DFT results

With LDA (SIESTA, unrelaxed, minimal basis), we obtain for the Ru (20-21) grain boundary with C at interstitial site 1 a specific resistance of 0.3846 fΩ m².
With LDA (CP2K, unrelaxed, minimal basis), we obtain for a (10-14) grain boundary in Ru a specific resistance of 0.4404 fΩ m².
With LDA (SIESTA, unrelaxed, minimal basis), we obtain for a Σ27(115) grain boundary in Cu with its roomy atom taken out a specific resistance of 0.4679 fΩ m².
With LDA (SIESTA, on a learned potential's structure, single-ζ), we obtain for a Σ9(221) grain boundary in Ir with P in hole 1 a specific resistance of 0.6726 fΩ m².
With r²SCAN (CP2K, on a learned potential's structure), we obtain for a Σ11(113) boundary in Cu with one C interstitial (site 1) per 4-fold supercell a specific resistance of 0.3516 fΩ m².
Calculations on a Σ3(112) grain boundary in W with S for its roomy atom with LDA (SIESTA, on a learned potential's structure, single-ζ) yield a specific resistance of 1.956 fΩ m².
Calculations on a Σ11(113) boundary in Cu with one O interstitial (site 1) per 4-fold supercell with LDA (SIESTA, unrelaxed, basis: double-ζ polarised, transmission mesh ang: 130) yield a specific resistance of 0.2806 fΩ m².
Calculations on a Σ13(510) grain boundary in W with P in hole 1 and Si for its roomy atom with r²SCAN (our DFT code, on a learned potential's structure) yield a specific resistance of 1.565 fΩ m².
With LDA (SIESTA, on a learned potential's structure, single-ζ), we obtain for a Σ5(310) tungsten grain boundary with boron segregated to interstitial site 1 in a 3-fold supercell a specific resistance of 1.080 fΩ m².
Calculations on the Si-doped W Σ5(310) GB (tight-site substitution) with LDA (SIESTA, unrelaxed, basis: double-ζ polarised, transmission mesh ang: 120) yield a specific resistance of 1.992 fΩ m².
With LDA (CP2K, unrelaxed, basis: double-ζ polarised), we obtain for the Mo Σ5(310) STGB a specific resistance of 0.659 fΩ m².
Calculations on a Σ5(310) GB in Mo with interstitial C at site 1 with LDA (CP2K, unrelaxed, basis: double-ζ polarised) yield a specific resistance of 1.208 fΩ m².
Calculations on a Σ3 twist (110) grain boundary in Mo with S for its tight atom with LDA (CP2K, unrelaxed, basis: double-ζ polarised, reach ang: 12, transmission mesh ang: 100) yield a specific resistance of 1.044 fΩ m².
Calculations on the Cu Σ19(331) GB (2× supercell) with co-segregated C (interstitial site 1) and S (small-volume substitutional site) with LDA (CP2K, unrelaxed, minimal basis) yield a specific resistance of 0.7665 fΩ m².
Calculations on the Ru (10-12) grain boundary with S at interstitial site 1 with LDA (SIESTA, on a learned potential's structure, single-ζ) yield a specific resistance of 0.8956 fΩ m².
With LDA (CP2K, unrelaxed, minimal basis), we obtain for the S-doped Cu Σ17(530) grain boundary (dopants at both the spacious and the tight substitutional site) a specific resistance of 0.7718 fΩ m².
With LDA (CP2K, on a learned potential's structure), we obtain for a Σ3(111) grain boundary in W with H for its tight atom a specific resistance of 1.620 fΩ m².
With LDA (SIESTA, unrelaxed, basis: double-ζ polarised), we obtain for a Σ19(331) grain boundary in Rh a specific resistance of 0.4376 fΩ m².